Computed values

According to DFT-LDA, CoCu5Pt4 (C2/m, #12) has a net spin moment of 0.25 Bohr magnetons per atom. At the r2SCAN meta-GGA level, NiO8PdSn2 (Imm2, #44) shows a length of lattice vector a of 6.486 Å, a lattice parameter b of 6.500 Å, a c of 6.232 Å, a mass density of 6.707 g/cm3 and a ⟨d_NN⟩ of 1.936 Å.